HSE06 gives GaAuSTe (No. 9) a ΔHf of -0.40 eV atom⁻¹.
rev-vdW-DF2 predicts that Ca6HfSe2S6 (Fm-3m) has a ΔHf of -2.14 eV atom⁻¹.
MACE-MPA-0+D3(BJ) (machine-learned potential) gives Sb2O2S (No. 11) a ΔHf of -1.06 eV atom⁻¹.
rVV10 predicts that PbMnSeTe (No. 99) (remark: not the ground state) has a ΔHf of -0.20 eV atom⁻¹.
RPA@r2SCAN predicts that InAgPt2 (No. 123) has a ΔHf of -0.37 eV atom⁻¹.
PET-MAD-S 1.6 (machine-learned potential) gives Ru3ZnAl4 (Pmmm) a ΔHf of -0.66 eV atom⁻¹.
HSE06 predicts that LiAlI4 (I-4) has a ΔHf of -1.09 eV atom⁻¹.
PBEsol+D3(BJ) predicts that CuLaMgP2 (No. 156) has a ΔHf of -0.87 eV atom⁻¹.
LDA gives CdZnMg4Se6 (No. 12) a ΔHf of -0.99 eV atom⁻¹.
MACE-MPA-0 (machine-learned potential) gives HfTi3N4 (Pmmm) a ΔHf of -1.78 eV atom⁻¹.
HSE06 gives NbBa2LiO6 (No. 225) (remark: doubtful: it includes the strain energy of another functional's geometry) a ΔHf of -2.19 eV atom⁻¹.
PBEsol+D3(BJ) predicts that Sr4Br7Cl (No. 215) (remark: doubtful: it includes the strain energy of another functional's geometry) has a ΔHf of -2.47 eV atom⁻¹.
r2SCAN gives La6As3PSe2 (C2) a ΔHf of -2.04 eV atom⁻¹.
HSE06 predicts that AuPtPd2 (No. 123) has a ΔHf of -0.05 eV atom⁻¹.
BEEF-vdW predicts that Mo4Sr2SiGe3C2 (No. 107) has a ΔHf of -0.25 eV atom⁻¹.
r2SCAN predicts that InSc2Y2N5 (No. 71) has a ΔHf of -1.59 eV atom⁻¹.
LDA+SOC predicts that V2NbTaC2 (No. 156) (remark: doubtful: it includes the strain energy of another functional's geometry) has a ΔHf of -0.47 eV atom⁻¹.
SevenNet-l3i5 (machine-learned potential) predicts that HfZnAg2Te4 (No. 82) has a ΔHf of -0.37 eV atom⁻¹.
HSE06 predicts that PbZn3Te4 (No. 215) has a ΔHf of -0.43 eV atom⁻¹.
PBEsol predicts that BaAgBiSe3 (P21/m) has a ΔHf of -0.89 eV atom⁻¹.
PBEsol predicts that Cr2Mo3VW2 (No. 107) has a ΔHf of -0.01 eV atom⁻¹.
HSE06+D3(BJ) predicts that Zr2HfS3Te3 (No. 8) has a ΔHf of -1.43 eV atom⁻¹.
PBEsol gives A15 V3Ge (Pm-3n) a ΔHf of -0.39 eV atom⁻¹. When V3Ge (Pm-3n) is measured, the formation enthalpy is -141.2 kJ/mol, or -0.3659 eV/atom (cubic, 298 K).
TPSS predicts that LuNbN2 (P63/mmc) (remark: doubtful: it includes the strain energy of another functional's geometry) has a ΔHf of -1.66 eV atom⁻¹.